Simulation summary

ordered GaTe0.5Se0.5 (#156), Vac_{Ga}^{0} (site 5 of 8), 48-atom cell, from the pure elements by PET-MAD-S 1.6+D3(BJ) (machine-learned potential) => formation energy 2.3 eV
GeSi5C6 (#156), Ge_{Si}^{0} (site 4 of 5), 48-atom cell, from the pure elements by PBE+D3 (remark: doubtful: it includes the strain energy of another functional's geometry) => formation energy 1.4 eV
VMoS2Se2 (#187), Mo_{V}^{0}, 24-atom cell, from the pure elements by optB88-vdW (remark: doubtful: it includes the strain energy of another functional's geometry) => formation energy 0.5 eV
Si3CSn2 (#156), Vac_{Si}^{0} (next to 4 Si), 24-atom cell, from the pure elements by PET-OMat-S (machine-learned potential) => formation energy 0.4 eV
tetraindium tritelluride (#166), Vac_{In}^{0} (next to 3 In and 3 Te), 28-atom cell, In-rich by r2SCAN (remark: doubtful) => formation energy 0.5 eV
TiNbCuAl5 (#123), Nb_{Ti}^{0}, 32-atom cell, from the pure elements by MACE-MPA-0 (machine-learned potential) => formation energy 0.1 eV
YRu2Si2 (I4/mmm), neutral Si vacancy, 25-atom cell, from the pure elements by PET-MAD-S 1.6 (machine-learned potential) => formation energy 4.6 eV
SnSi2C3 (#156), Vac_{Sn}^{0} (site 2 of 2), 36-atom cell, from the pure elements by PBE => formation energy 4.6 eV
Ti5SiN8 (#82), N_{i}^{0}, 28-atom cell, from the pure elements by SevenNet-l3i5 (machine-learned potential) => formation energy 2.0 eV
WMoSe3Te (#156), Vac_{Mo}^{0} (next to 3 Se and 3 Te), 36-atom cell, from the pure elements by PBE+D3(BJ) => formation energy 4.0 eV
In2GaAlO6 (P-6m2), neutral Ga-on-In antisite, 30-atom cell, from the pure elements by LDA (remark: doubtful: it includes the strain energy of another functional's geometry) => formation energy -0.3 eV
Mo2SBr2 (#63), Mo_{i}^{0}, 30-atom cell, from the pure elements by r2SCAN+SOC (remark: doubtful: it includes the strain energy of another functional's geometry) => formation energy 3.6 eV
AlB5N6 (#146), Vac_{B}^{0} (site 1 of 3), 48-atom cell, from the pure elements by PBE (remark: doubtful: it includes the strain energy of another functional's geometry) => formation energy 7.8 eV
monoclinic hafnia (#14), O_{i}^{0}, 24-atom cell, O-rich by AM05 (remark: doubtful: it includes the strain energy of another functional's geometry) => formation energy 1.6 eV
Ba2FeNbO6 (P4/mmm), neutral O vacancy (next to 2 Nb), 30-atom cell, from the pure elements by PBEsol (remark: not the ground state) => formation energy 5.3 eV
ordered AlP0.5As0.5 (#160), As_{i}^{0}, 52-atom cell, from the pure elements by PBEsol (remark: doubtful: it includes the strain energy of another functional's geometry) => formation energy 3.3 eV
Ga2CS (#160), Vac_{Ga}^{0} (3-fold site), 28-atom cell, from the pure elements by MACE-MPA-0 (machine-learned potential) => formation energy 3.2 eV
zirconium dioxide (#60), Zr_{i}^{0}, 24-atom cell, Zr-rich by r2SCAN+rVV10 (remark: doubtful: it includes the strain energy of another functional's geometry) => formation energy 3.4 eV
cubic tungsten(VI) oxide, Vac_{O}^{0}, 32-atom cell, O-rich by LAK (remark: doubtful: it includes the strain energy of another functional's geometry) => formation energy 3.8 eV
ordered Hf0.75Ti0.25O2 (#121), Vac_{Hf}^{0} (4-fold site), 24-atom cell, from the pure elements by SevenNet-0 (machine-learned potential) => formation energy 15.7 eV
Ba2PCl (#166), P_{Cl}^{0}, 28-atom cell, from the pure elements by LDA => formation energy 4.5 eV
CoNiSi4 (Pmmn), neutral Co-on-Ni antisite, 24-atom cell, from the pure elements by PBEsol => formation energy -0.3 eV
ordered Ge1.5Si1.5N4 (#174), H_{i}^{0}, 28-atom cell, from the pure elements by PBE+D3(BJ) (remark: doubtful: it includes the strain energy of another functional's geometry) => formation energy 2.5 eV
TiSnS3Se (#156), Sn_{Ti}^{0}, 24-atom cell, from the pure elements by r2SCAN (remark: doubtful: it includes the strain energy of another functional's geometry) => formation energy 3.4 eV
TaNbC (P3m1), neutral C vacancy, 27-atom cell, from the pure elements by PBE => formation energy 3.2 eV
Sr3SeTe2 (#187), Vac_{Se}^{0}, 24-atom cell, from the pure elements by r2SCAN => formation energy 5.2 eV
CdZn2Te3 (P3m1), neutral Zn vacancy (site 2 of 2), 24-atom cell, from the pure elements by PBEsol+D3(BJ) (remark: doubtful: it includes the strain energy of another functional's geometry) => formation energy 2.1 eV
ordered Hf0.5Ti0.5O2 (#11), Vac_{Ti}^{0}, 24-atom cell, from the pure elements by PBEsol => formation energy 14.3 eV
Sc2InN3 (#71), Sc_{In}^{0}, under +2.4% of biaxial strain in the (001) plane ({110} on the underlying cubic axes), 30-atom cell, from the pure elements by PBE (remark: doubtful: it includes the strain energy of another functional's geometry) => formation energy -4.8 eV
C54 titanium disilicide, B_{i}^{0}, 36-atom cell, Si-rich by MACE-MPA-0 (machine-learned potential) => formation energy 0.7 eV
SnGeSSe (Pm), neutral S vacancy (next to 1 Ge and 2 Sn), 32-atom cell, from the pure elements by r2SCAN (remark: doubtful: it includes the strain energy of another functional's geometry) => formation energy 2.4 eV
hafnium germanate (#15), Ge_{Hf}^{0}, 24-atom cell, from the pure elements by LDA (remark: doubtful: it includes the strain energy of another functional's geometry) => formation energy 8.1 eV